Computed values

[DFT (r2SCAN)] Ga2Ni2Ge (P-3m1): average volume per atom = 13.7 Å3/atom
[DFT (r2SCAN)] Hf9Li3N11 (P2/m) (remark: metallic, and in good metals electrons carry most of the heat): average sound velocity v_m = 4.16 km/s, maximum speed of sound in any direction = 6.49 km/s, speed of the slowest acoustic mode in its slowest direction = 3.62 km/s, characteristic acoustic impedance of the polycrystalline material = 71.1 MRayl, κ_min (Cahill, 300 K) = 1.27 W/mK
[hybrid DFT (HSE06)] Cr6FeMn5N12 (P4mm): calculated energy band gap = 0.00 eV
[DFT (r2SCAN)] Al5GaO9 (C2/m): density = 4.03 g/cm^3, E_compound − E_competing phases = 25 meV/atom, cohesive energy per atom = 6.17 eV/atom
[DFT (r2SCAN)] LaBiMg6O9 (P-1): shear modulus = 61 GPa, Young's modulus of elasticity = 149 GPa
[DFT (r2SCAN)] MoNb3TmS8 (P63/mmc): formation energy = -1.48 eV/atom
[HSEsol] Sr5O9As2 (P1): formation energy = -2.47 eV/atom
[DFT (r2SCAN)] AuCuO2 (R-3m): calculated energy band gap = 0.00 eV
[r2SCAN+rVV10] Cd9Hg2 (P-6m2): density = 9.70 g/cm^3, E_compound − E_competing phases = 18 meV/atom, cohesive energy per atom = 1.21 eV/atom, electronic density of states at the Fermi level N(E_F) = 0.24 per eV per atom
[DFT (r2SCAN)] Ba5Pa4O15 (P-3c1): average volume per atom = 17.2 Å3/atom
[hybrid DFT (HSE06)] tetrarooseveltite (bismuth orthoarsenate): calculated min. direct gap = 4.55 eV, calculated band gap including spin-orbit coupling = 3.84 eV
[r2SCAN+rVV10, with faces that a learned potential relaxed and DFT didn't] NaLi5Au3Sn3 (P3m1): formation energy of a 5 nm nanoparticle from MLIP-relaxed slabs (no DFT relaxation) = -0.402 eV/atom
[DFT (r2SCAN)] BaCe4O6 (Cmcm): magnetization M = 0.00 Bohr magnetons per atom
[DFT (PBEsol)] Sn5Mg2Te8 (01-16) (P-3m1): surface energy = 0.22 J/m2
[hybrid DFT (HSE06)] Ru2Y5O12 (C2/m): calculated energy band gap = 2.25 eV
[r2SCAN+rVV10] Th2GeC (10-14) (R-3m): vacuum work function = 3.66 eV
[RPA, on RPBE's structures] TiScN2 (10-14) (R-3m), sites: 1: H adsorption energy (RPA) = 0.69 eV
[the study of adsorption in HSE06+D4 (starting from r2SCAN's structures)] dibismuth tetroxide (11-1) (C2/c), slab: large: energy of adsorption of OH from the D4-corrected HSE06 hybrid functional = 1.18 eV
[DFT (r2SCAN)] Mn15Ge5C4 (P4/m): maximum on-site magnetic moment = 3.85 μ_B, saturation magnetisation μ_0M_s = 0.13 T, spin polarization ratio at the Fermi energy (absolute value) = 6 %, energy gain of the FM state over the most stable alternative spin configuration = -81 meV per magnetic atom
[DFT (r2SCAN)] Ta20C19 (C2/m), (40-1) surface: vacuum work function = 3.56 eV
[r2SCAN+rVV10] MnCaSi (P4/nmm): incompressibility = 60 GPa
[DFT (r2SCAN)] PtMg7Ca24O32 (100) (C2/m): surface energy = 0.74 J/m2
[hybrid DFT (HSE06)] NaBiO3 (R-3c): calculated energy band gap = 2.65 eV; vs experiment: NaBiO3 (R-3): band gap 2.53 eV
[r2SCAN+rVV10] stannous telluride (P63/mmc): shear modulus = 27 GPa, Young's modulus of elasticity = 69 GPa; vs experiment: SnTe (Fm-3m): shear modulus 19.7 GPa (ultrasonic pulse echo), Young's modulus 51.2 GPa (ultrasonic pulse echo)